Task: estimate the r²SCAN result for Y6In2NO (space group Fm-3m).
Answer: enthalpy of formation -1.41 eV atom⁻¹

Task: estimate the PET-OMAD-S (machine-learned potential) result for BiAs3 (space group R-3m).
Answer: enthalpy of formation 0.03 eV atom⁻¹

Q: What does PET-MAD-S 1.6+D3(BJ) (machine-learned potential) give for RbAgH2Br4 (space group I222)?
A: The enthalpy of formation is -0.88 eV atom⁻¹.

Q: What does HSE give for RbK2I3 (space group Immm)?
A: The enthalpy of formation is -1.70 eV atom⁻¹.

Q: What does rev-vdW-DF2 give for a sheet of Bi2Sb2S3Se3 (space group Pmc21) (1 layer) (remark: doubtful: it includes the strain energy of another functional's geometry)?
A: The enthalpy of formation is -0.24 eV atom⁻¹.

Q: What does r²SCAN give for TaCrAlC (space group P63mc)?
A: The enthalpy of formation is -0.29 eV atom⁻¹.

Q: What does r2SCAN+rVV10 give for AuSn2Sb (space group R3m) (remark: doubtful: it includes the strain energy of another functional's geometry)?
A: The enthalpy of formation is 0.00 eV atom⁻¹.

Task: estimate the rMS-RPBEl result for Pt4SnGe3Se4 (space group P1) (remark: doubtful: it includes the strain energy of another functional's geometry).
Answer: enthalpy of formation -0.51 eV atom⁻¹

Task: estimate the GGA-PBEsol result for L12 Pt3In (space group Pm-3m).
Answer: enthalpy of formation -0.37 eV atom⁻¹

Task: estimate the PET-OMat-S (machine-learned potential) result for RhCuNi2Pd2 (space group I4mm).
Answer: enthalpy of formation 0.01 eV atom⁻¹

Task: estimate the optB86b-vdW result for InTeS2 (space group R-3m) (remark: doubtful: it includes the strain energy of another functional's geometry).
Answer: enthalpy of formation -0.38 eV atom⁻¹

Task: estimate the HSE result for NiAgIn2 (space group Imm2) (remark: doubtful: it includes the strain energy of another functional's geometry).
Answer: enthalpy of formation -0.08 eV atom⁻¹

Q: What does PET-OMAD-S (machine-learned potential) give for Cs2KInBr4 (space group I4/mmm)?
A: The enthalpy of formation is -1.54 eV atom⁻¹.

Q: What does PBEsol+D3(BJ) give for CsKCd2P2 (space group P-3m1) (remark: doubtful: it includes the strain energy of another functional's geometry)?
A: The enthalpy of formation is -0.31 eV atom⁻¹.

Task: estimate the HSE result for FePd2S2 (space group Ibam) (remark: doubtful: it includes the strain energy of another functional's geometry).
Answer: enthalpy of formation -0.11 eV atom⁻¹

Task: estimate the GGA-PBEsol result for MgCd3STe3 (space group R3m).
Answer: enthalpy of formation -0.52 eV atom⁻¹